At the r2SCAN with HSE06 band edges level, a nitrogen self-interstitial (N(i)) in Ba2 N2 Zn1 (I4/mmm, tetragonal) shows a no. of unpaired e⁻ (charge +1) of 0.00, a no. of unpaired e⁻ (charge 0) of 1 and a no. of unpaired e⁻ (charge -1) of 0.00.

According to r2SCAN with HSE06 band edges, chlorine at the oxygen position (ClO) in scandium orthotantalate (Pnc2, orthorhombic) (Wyck. 4c, x/a = 0.19, y/b = 0.21, z/c = 0.29) (remark: further charges may be stable) has a no. of unpaired e⁻ (charge +1) of 0.00 and a no. of unpaired e⁻ (charge 0) of 1.

According to r2SCAN with HSE06 band edges, phosphorus at the silicon position (PSi) in olivine-type calcium thiosilicate has a no. of unpaired e⁻ (charge +1) of 0.00, a no. of unpaired e⁻ (charge -1) of 0.00, a no. of unpaired e⁻ (charge -2) of 1 and a no. of unpaired e⁻ (charge -3) of 0.00.

At the r2SCAN+rVV10 with HSE06 band edges level, magnesium at the aluminum position (MgAl) in Al1 Sr2 Te5 Y1 (Cmc21, orthorhombic) shows a no. of unpaired e⁻ (charge +1) of 0.00, a no. of unpaired e⁻ (charge 0) of 1 and a no. of unpaired e⁻ (charge -1) of 0.00.

At the r2SCAN+rVV10 with HSE06 band edges level, Cd vacancy in C12H10CdN2O8 (P2/c) (remark: further charges may be stable) shows a no. of unpaired e⁻ (charge -1) of 1 and a no. of unpaired e⁻ (charge -2) of 0.00.

According to r2SCAN with HSE06 band edges, an oxygen monovacancy (VO) in silver sesquioxide (Fdd2, orthorhombic) (16b position, fractional coordinates 0.02, 0.33, 0.12) (remark: further charges may be stable) has a no. of unpaired e⁻ (charge +2) of 0.00 and a no. of unpaired e⁻ (charge +1) of 1.

According to r2SCAN with HSE06 band edges, aluminum at the zinc position (AlZn) in trizinc diarsenate (P21/c, monoclinic) (site 2a: 0 0 0) (remark: further charges may be stable) has a no. of unpaired e⁻ (charge +1) of 0.00 and a no. of unpaired e⁻ (charge 0) of 1.

According to r2SCAN with HSE06 band edges, Sn on Zn's site in Cu2ZnSnS4 (Pmn21) (remark: further charges may be stable) has a no. of unpaired e⁻ (charge +2) of 0.00, a no. of unpaired e⁻ (charge +1) of 1 and a no. of unpaired e⁻ (charge 0) of 0.00.